Simulation summary

VPt4 (space group C2/m) by DFT-LDA -> N(E) within ~0.4 eV of EF 1.136 states/eV per atom